At the DFT-LDA level, In substituting for Al in a sheet of MgAl2Se4 (1 in 8) shows an ionization energy of 5.2 eV.

According to optB86b-vdW, Zr6RuBi2 (#157) has a density of states within about 0.4 eV of the Fermi level of 0.948 states/eV per atom.

According to hybrid DFT (HSE06), Pd substituting for Ir (4-fold site) in Mg2MnIr5B2 (P4/mbm) (1 in 20) (remark: not the ground state) has a substitution energy of 0.3 eV.

According to hybrid DFT (HSE06), the (001) surface plane of Ag3Cu (#129) (15.3 Å thick) has a work function of 4.1 eV.